| compound | space group | theory | result |
|---|---|---|---|
| Zr5ScSn2 | I4/mmm | rMS-RPBEl | density of states within about 0.4 eV of the Fermi energy 1.115 states/eV per atom; mixing energy relative to Sc3Sn and Zr3Sn in the Pm-3m structure -2.250 meV per atom |
| V2B3 | Cmcm | LDA | density of states within about 0.4 eV of the Fermi energy 0.400 states/eV per atom |